{"formula": "anatase TiO2(101) without adsorbates", "case": "reaction H2O → OH* + H* (dissociative adsorption), 1.16 nm² cell", "xc": "r²SCAN+rVV10", "remark": "charges from the smooth valence density", "Bader charge summed over the atoms from the gas phase, transition state [e]": 0.04, "Σq_Bader over the gas-derived atoms, products adsorbed [e]": 0.13}